Simulation summary

When CaIr<sub>6</sub>Si<sub>4</sub> [P-6m2, No. 187] is calculated with r2SCAN meta-GGA, the volume-specific absorption cross-section σ<sub>abs</sub>/V of a small sphere in H₂O (400–700 nm) is 13 μm²/μm³ and the volume-specific absorption cross-section σ<sub>abs</sub>/V of a small sphere in H₂O (700–1350 nm) is 4.7 μm²/μm³. When C<sub>15</sub>H<sub>9</sub>NO<sub>3</sub> [P-1, No. 2] is calculated with r2SCAN+rVV10, the heat of formation is -0.2 eV/atom.